[harmonic transition-state theory on rev-vdW-DF2] reaction ScBr3* + Si* → ScBr2* + SiBr* on Sc/Si-terminated ScSi(010) (axes c < a < b) (remark: this method missed its lab check on barriers): 200 °C forward rate constant per site at unit coverages, log10(k/s⁻¹) = -5.4, 300 °C forward rate constant per site at unit coverages, log10(k/s⁻¹) = -2.2, 400 °C forward rate constant per site at unit coverages, log10(k/s⁻¹) = 0.0
[DFT-HSE06] baddeleyite (ZrO2), zirconium-site beryllium, charge -1, spin 1/2, about C1 symmetry, nucleus: O with 3 Zr at 2.10 to 2.20 Å and 1 O at 2.19 Å, 2.19 Å from the atom with the most spin (remark: this charge is never the stable one): ¹⁷O A_iso = -55.6 MHz, uniaxial hyperfine constant b of the oxygen-17 nucleus (A∥ = a + 2b) = -52.4 MHz, ¹⁷O NQCC = -5.65 MHz, EFG asymmetry (Vxx − Vyy)/Vzz = 0.40, N↑ − N↓ in the atom's Voronoi cell = 0.324 electrons, site-projected net spin of s character (PAW sphere) = 0.009 electrons
[rev-vdW-DF2] overall deposition reaction WCl6(g) + 2 (CH3)2NNH2(g) → W(s) + 2 CH3NCH2(g) + N2(g) + 6 HCl(g) (remark: this method missed its lab check, putting depositions too far uphill): ΔEel for the reaction = 2.39 eV, ΔG at 200 °C with each gas at 1 bar = -2.66 eV, ΔG at 300 °C with each gas at 1 bar = -3.54 eV, ΔG at 400 °C with each gas at 1 bar = -4.42 eV
[DFT-HSE06] 2H-MoSe2 (P63/mmc), molybdenum-site palladium (remark: this charge state isn't settled): shortest Pd–Se separation, defect charge +1 = 2.44 Å, off-centre displacement of the Pd atom at charge +1 = 0.41 Å, shortest Pd–Se separation, defect charge 0 = 2.41 Å, off-centre displacement of the Pd atom at charge 0 = 0.59 Å, shortest Pd–Se separation, defect charge -1 = 2.41 Å, off-centre displacement of the Pd atom at charge -1 = 0.62 Å
[PBE0-D3(BJ) on r2SCAN+rVV10 geometries] non-crystalline Zr2Al2O7, reaction Zr-O + NH3 → Zr-NH2 + H-O of one molecule with one Zr-O bond, 3-bond average, typical sites (remark: barely checked against measurements; a learned potential made the glass; probably about 0.2 eV too low, to judge by coupled cluster on molecules; the search is unsure in glasses with a metal; at some sites the attacked bond doesn't fully break; at some sites it includes a lasting rearrangement of the glass): relative TS energy ΔETS (w.r.t. the gas-phase reactant and guest-free glass) = 3.37 eV
[RPBE//rev-vdW-DF2] dissociation of adsorbed SiH3SiH2SiH2 into adsorbed SiH2SiH2 and SiH3 on Ni/Si-terminated NiSi(010) (lattice parameters b < a < c) (remark: an adsorbate has partly split): activation energy from the adsorbed reactant = 0.47 eV
[ωB97X-D3(BJ)] gas-phase oxidative addition IrCp + HI → IrHCpI: Hirshfeld partial charge on Ir in the reaction product = 0.09 e
[RPBE//r2SCAN+rVV10] β-Si3N4(0001) slab capped with 6.0 NH2/nm² and 6.0 NH/nm², etch step (*N)2(*NH)Si(CH3) + HF(g) + H2O(g) → (*N)2SiF(CH3)···*NH2 + H2O(g) (HF adding across the Si-N back bond (to *NH), with H2O as the proton's relay), A_cell = 1.50 nm² (remark: r2SCAN+rVV10 missed its lab check on barriers): barrier height relative to the separated reactants = 0.99 eV, back-reaction barrier from an intermediate = 0.30 eV
[r2SCAN molecular dynamics] pristine platinum (100) surface, recoil ejection of Pt from the surface, E_recoil = 7.418 eV, directed along the outward normal, on the topmost Pt (8 Pt–Pt bonds to the slab), A_cell = 1.23 nm², T = 0 K, single run: Pt restoring force (t = 21.64 fs) = 1.82 eV/Å, Pt restoring force (t = 39.55 fs) = 2.18 eV/Å, Pt restoring force (t = 63.12 fs) = 2.63 eV/Å, Pt restoring force (t = 85.58 fs) = 2.64 eV/Å, Pt restoring force (t = 118.26 fs) = 2.26 eV/Å, Pt restoring force (t = 160.26 fs) = 1.39 eV/Å
[HSE06 (relaxed in HSE06)] Cl on O's site in amorphous In-Ga-Zn oxide (In:Ga:Zn = 2:1:1), at an O site originally bonded to In at 2.02 Å, In at 2.06 Å, In at 2.12 Å (remark: a learned potential made the glass; not checked against measurements; one site in one model): Fermi level, counted upwards from the conduction band minimum, at which the ion takes two electrons and parts into a neutral O vacancy and a distant ion (charge +1) = 0.30 eV
[RPBE on rescaled r2SCAN geometries] cubic Rh (Fm-3m), (111) cleavage with Zr replacing Rh atoms at the fracture plane, zirconium sheet concentration 4.0/nm², equivalent to 1 in every 4 primitive planar cells, neutral supercell, split at an interlayer distance of 2.19 Å (remark: not checked against measurements; may be of another magnetic state): Griffith work of fracture after relaxation (both fracture surfaces together) = 3.66 J/m²
[PBEsol on r2SCAN geometries] orthorhombic Hf0.5Zr0.5O2 between TiN(111) electrodes with 5.6 more O per nm², Y on Hf's site (2.9 Å into the orthorhombic Hf0.5Zr0.5O2 from the electrode's outer plane that the polarization points towards; nearest its centre are Y at 0.0 Å, O at 2.2 Å and O at 2.2 Å) in a stack (remark: atoms' shifts narrowly missed their lab check; one small model of the interface; the oxide has a head-to-head domain wall): defect-induced O 1s BE shift without final-state effects (mean of 2 atoms 2.2 Å from the defect center) = -0.30 eV, average initial-state O 1s BE shift due to the defect for the 2 atoms in the lower-valued of 2 groups 2.3 Å from its center = -0.33 eV, change in O 1s binding energy on introducing the defect (initial-state model, single atom, higher in value of 2 kinds of site 2.3 Å from the defect centre) = -0.23 eV, initial-state O 1s XPS shift produced by the defect at a single atomic site 2.4 Å from its center = -0.15 eV, initial-state O 1s XPS shift produced by the defect at a single atomic site 2.7 Å from its center = -0.02 eV, initial-state Ti 2p XPS shift produced by the defect at a single atomic site 3.0 Å from its center = -0.06 eV
[DFT-r2SCAN] SnS-type monolayer SnS, at +4% strain along the armchair axis with the other axis held, in a form that is relaxed from a start with the two planes slid opposite ways, and the metals close together between the chalcogens, on the polar form's lattice (remark: not checked against measurements): total energy with respect to the polar structure = 233.81 meV per 4-atom cell
[HISS] α-quartz SiO2 (P3221), silicon-site phosphorus adjacent to silicon-site phosphorus, overall spin moment 0 μB when the defect charge is +2, 1 μB when it is +1 (remark: one charge is never the lowest (negative U); the pair isn't bound at some charges; one vibration describes it poorly; from an extrapolated curve; such values missed their lab check): mean number of phonons emitted (Huang–Rhys factor) on relaxing in charge state +1 from the charge +2 geometry = 110
[HSE06-D3(BJ) on r2SCAN+rVV10 geometries] lone NH3 molecule on free-standing monolayer 1H-MoS2 with one Mo and its full shell of six S neighbours removed (remark: r2SCAN+rVV10 missed its lab check on the few such cases measured; the empty opening is metastable; one such state, which may not be the lowest): chemisorbed-state energy referenced to the gas phase = -1.65 eV
[G0W0@ωB97X-D3(BJ)//ωB97X-D3(BJ)] gaseous GaHMe2, name: hydridodimethylgallium: EB of occupied level 1 (numbered from the HOMO, degenerate levels grouped) = 10.1 eV
[r2SCAN on HSE06 geometries] zircon-type HfSiO4, oxygen vacancy adjacent to silicon-site phosphorus, charge 0, spin 1/2, about Cs symmetry, nucleus: O with 1 Si at 1.63 Å and 2 Hf at 2.13 to 2.26 Å, 5.68 Å from the atom with the most spin (remark: this charge is never the stable one): ¹⁷O NQCC = -2.84 MHz, N↑ − N↓ in the atom's Voronoi cell = 0.010 electrons
[harmonic transition-state theory on rev-vdW-DF2] the reaction Ir(CH2CHCHCH2)(Cp)* + O* → Ir(cyclo[CCHCHCHCH])(CH2CHCHCH2)* + OH* on Ir(111) (remark: this method missed its lab check on barriers; an adsorbate's ring lies on the surface, and has nearly left its metal; a lower path, on which other bonds change too, may exist): log10 of the site-normalized backward rate constant in s⁻¹ at unit coverages, 300 °C = -16.9
[LAK on r2SCAN geometries] amorphous In-Ga-O with In:Ga = 2:1, O atom (bonded to 2 In and 1 Ga; 3.64 Å from the defect) at an O vacancy (charge +2; the missing O was bonded to 1 In and 2 Ga; nearest metals Ga at 2.1 Å, Ga at 2.2 Å, In at 2.3 Å, Ga at 3.2 Å and In at 3.5 Å) (remark: such values missed their lab check; a learned potential made the glass): C_Q(¹⁷O) = -2.65 MHz
[rev-vdW-DF2] AlN(10-10), with one OH on each top Al and one H on each top N, band of the Al-O stretch of OH bonded to Al (mixed with the motion of the slab's own bonds; 2 modes per cell) at the reacting site after the step O-H* + SiMe3(NMe2) → O-SiMe3* + HNMe2, 0.9 nm² cell (remark: not checked against measurements; the product may have lower forms): IR band intensity per simulation cell (electric field along the surface normal) = 45 km/mol
[HSE06 on r2SCAN geometries] SiC (P63mc), Ta on Si's site at the threading edge (a-type) dislocation, 4H polytype, Burgers vector 1/3⟨11-20⟩, line along [0001], glide plane (1-100), lowest core structure found, one defect per 10.1 Å of line (remark: not checked against measurements): stable q (core site, EF − EV = Eg/2) = 0.00 e, most stable charge state in the bulk with the Fermi level at mid-gap = 1 e, Fermi level above the bulk VBM at which the defect at the core changes between charge states +1 and 0 = 1.21 eV, Fermi level above the bulk VBM at which the defect at the core changes between charge states 0 and -1 = 1.77 eV, +1/0 charge-state transition energy in the bulk crystal, away from the dislocation, referenced to the bulk valence band edge = 2.50 eV
[HISS] monoclinic HfO2 (P21/c), In on Hf's site next to Nb on Hf's site, net spin 1 μB at charge +1 and 0 μB at charge 0 (remark: such values missed their lab check): 1D effective phonon energy ħΩ, charge +1, +1/0 CCD = 28 meV, ΔE_rel at q = 0, initial geometry q = +1 = 1.44 eV, mean number of phonons emitted (Huang–Rhys factor) on relaxing in charge state 0 from the charge +1 geometry = 42, 1D effective phonon energy ħΩ, charge 0, +1/0 CCD = 30 meV, spectral width of the emission at T = 0 K (e⁻ capture, initial q = +1) = 0.55 eV
[harmonic transition-state theory on RPBE//rev-vdW-DF2] the reaction cyclo[CH2CH2CH2CH2CH2CH2CHCH]* → cyclo[CH2CH2CH2CHCH2CH2CHCH]* + H* on Al/Cu-terminated η2-CuAl(001) (axes b < c < a): log10 of the forward rate coefficient in s⁻¹ at 200 °C = -7.7, log10 of the forward rate coefficient in s⁻¹ at 300 °C = -3.9, log10 of the forward rate coefficient in s⁻¹ at 400 °C = -1.2, log10 of the site-normalized backward rate constant in s⁻¹ at unit coverages, 300 °C = 3.1, log10 of the reactive sticking coefficient at 300 °C = -19.7
[ωB97M-V//ωB97X-D3(BJ)] gas-phase dissociative ionization e⁻ + MgCp(OSiMe3) → Mg(OSiMe3)⁺ (rearranged) + Cp + 2 e⁻ (remark: not checked against measurements): thermochemical onset at 0 K = 10.55 eV